harmonic transition-state theory on rev-vdW-DF2 predicts that the reaction Ru(CH2CHCH2)2(cod)* → Ru(cyclo[CCH2CH2CHCHCH2CH2CH])(CH2CHCH2)2* + H* on Ru(0001) precovered with 10.1 H per nm² (1.59 nm² cell, cod: 1,5-cyclooctadiene) (remark: this method missed its lab check on clean surfaces' barriers; the search may have missed a lower arrangement of the layer; may be too fast, as any rise to the separated fragments isn't counted) has a log10(k_1/s⁻¹), forward step, T = 200 °C of 2.1, a log10(k_1/s⁻¹), forward step, T = 300 °C of 3.9 and a log10(k_1/s⁻¹), forward step, T = 400 °C of 5.2.
HSE06 on r2SCAN geometries gives an In atom (bonded to 5 O and 1 H; to 5 O without the defect; 2.22 Å from the defect) at interstitial H (charge -1; as H on metal; nearest metals Zn at 1.6 Å, Zn at 1.9 Å, In at 2.2 Å, Zn at 3.0 Å and Zn at 3.1 Å) in a-InZnO (In:Zn = 1:3) (remark: such values missed their lab check, which had only other elements; a learned potential made the glass; usually not the lowest form at this charge) a nuclear quadrupole interaction constant C_Q(¹¹⁵In) of 269 MHz.
r2SCAN ΔSCF gives a Ga atom (neighbours O at 1.79, 1.87, 1.87 and 2.00 Å; nearest metal In at 3.01 Å; 2.3 Å from the defect) at an O vacancy (charge +2; the missing O was bonded to 1 In and 3 Ga; nearest metals Ga at 2.2 Å, Ga at 2.3 Å, Ga at 2.3 Å, In at 2.7 Å and Ga at 3.0 Å) in amorphous In-Ga oxide (In:Ga = 1:1) (remark: not checked against measurements; a learned potential made the glass; without the cell's charged background, about 0.2 eV higher per unit of positive charge) a gallium 2p core-level binding energy minus its mean value in the film without defects of 0.47 eV.
r2SCAN predicts that an O atom (bonded to 3 In and 1 Zn; 3.83 Å from the defect) at interstitial H (charge -1; as a hydroxyl; nearest metals In at 2.4 Å, In at 2.6 Å, Zn at 2.7 Å, Zn at 2.7 Å and In at 2.8 Å) in a-InZnO (In:Zn = 2:1) (remark: not checked against measurements; a learned potential made the glass; it may ionize in a larger cell; metals trap two of the electrons, and in HSE06 such forms are almost never as stable as charge +1; without the cell's charged background, about 0.2 eV higher per unit of positive charge; with the core hole its sign may differ) has an initial-state chemical shift of the O 1s binding energy from its mean in the defect-free film of 0.34 eV and an initial-state O 1s core-level binding energy shift relative to the same atom in the defect-free structure of 0.23 eV.
DD-PBE0 on HSE06 geometries predicts that Bi_Hf in hafnon (HfSiO4) (charge 0, spin 1/2, about D2d symmetry, nucleus: O with 1 Si at 1.62 Å and 2 Hf at 2.09 to 2.29 Å, 4.57 Å from the atom with the most spin, mean of 4 alike) has an a_iso(¹⁷O) of -5.86 MHz, a uniaxial hyperfine constant b of the oxygen-17 nucleus (A∥ = a + 2b) of -2.63 MHz and a Voronoi spin population of the atom of 0.014 electrons.
r2SCAN on HSE06 geometries predicts that Si_Al–Si_Al in theta-Al2O3 (charge +1, spin 1/2, on the Al site with 4 O at a mean 1.77 Å and the Al site with 4 O at a mean 1.77 Å, about Cs symmetry, nucleus: Al with 6 O at 1.86 to 2.00 Å, 3.31 Å from the atom with the most spin) (remark: this charge is never the stable one; the isotropic part lacks core polarization) has an a_iso(²⁷Al) of 75.5 MHz and a ²⁷Al anisotropic hyperfine constant b (A∥ = a + 2b) of 4.09 MHz.
B3LYP-D4/C-PCM gives the first transition state for cleavage of the Ti–O bond in the TiO2 cluster model Ti(OH)3-OTi(OH)3 by HF2⁻ in aqueous solution (no further explicit waters, etchant at 1 mol/L, a path on which the metal first binds the new group; at this point: Ti-F forms and H transfer) a Ti–O distance to the leaving group of 1.821 Å, an unsigned wavenumber of the imaginary mode of 99 1/cm, a d(Ti–F) of the forming bond of 2.633 Å and an entering group–reaction centre–leaving group angle of 80 °.
rev-vdW-DF2 gives AlH2F adsorbed on Al-terminated D023-ZrAl3(110) a nearest-neighbour distance from adsorbate Al to surface Al of 2.70 Å, a shortest Al–Zr bond length between adsorbate and surface of 2.90 Å, a shortest F–Al bond length between adsorbate and surface of 1.89 Å, a shortest H–Al bond length between adsorbate and surface of 1.74 Å, a d_Al–F of the adsorbed species of 1.86 Å and a maximum Al-H bond length within the adsorbate of 1.83 Å.
r2SCAN gives Li migration by the vacancy mechanism in TiB2 in P6/mmm (on Ti's site, paired with a vacancy of Ti) (remark: not checked against measurements; may not be converged with the cell's size) an E_b(solute–vacancy), with E_b > 0 for attraction of -0.46 eV.
HSE06-D3(BJ)//r2SCAN+rVV10 predicts that the reaction O-AlEt2* + H2O → O-AlEt(OH)* + C2H6 (co-reactant's ligand exchange; following O-H* + AlEt3 → O-AlEt2* + C2H6; the grafted Al is bonded to two O of the surface) on hydroxylated m-HfO2(001) slab carrying 7.6 bridging OH groups per square nanometre (1.06 nm² surface cell) (remark: not checked against measurements) has a binding energy of the reactant to the surface (negative if bound) of -0.92 eV, a ΔE_rxn (separated reactants → separated products) of -2.11 eV, a relative energy of the adsorbed product state before desorption (separated reactants = 0) of -2.51 eV and a ΔE_des (gaseous product) of 0.40 eV.
r2SCAN+rVV10 predicts that the etch step (*Ge)GeF3 → *GeF + GeF2(g) (GeF2 leaving; once the site has reacted with 2 HF) on Ge(111) surface with each topmost Ge atom bonded to one H atom (1.25 nm² supercell) (remark: its k-points omit Γ, so the gap may be too wide) has an E_HOMO − E_vac of the slab before reaction of -5.44 eV and a vacuum-aligned LUMO level of the starting slab of -3.98 eV.
r2SCAN+rVV10 gives the etch step CCl4(g) → CCl3 (on 2 Al) + Cl (on 1 Al), where the CCl3 is held only through its Cl, with no bond from its C to the surface (CCl4 breaking its C-Cl bond) on uncovered AlN (10-10) crystal face (0.93 nm² supercell) (remark: charges from the smooth valence density) an overall Bader (AIM) charge on the atoms of gas-phase origin at the TS geometry of -0.31 e.